{"formula": "AuCu5Cl6", "sg": "R3", "xc": "DFT-LDA", "remark": "doubtful: it relaxed to a cell whose proportions differ from the given one's by over 8%", "mean atomic volume [Å^3/atom]": 18}